With hybrid DFT (HSE06), we obtain for tetragonal ordered MgSe$_{0.8}$Te$_{0.2}$ in I4/m, tetragonal a calculated VBM–CBM gap of 2.25 eV. With hybrid DFT (HSE06), we obtain for orthorhombic In$_4$GaB$_2$P$_7$ in Imm2, orthorhombic a calculated VBM–CBM gap of 0.98 eV.